Calculated properties

[optB88-vdW//rev-vdW-DF2] an adlayer of CO on Ru(10-15), 1.35 nm² cell (remark: a forced packing, past saturation): average binding energy per adsorbate at 17.7 per nm², with negative meaning bound = -1.17 eV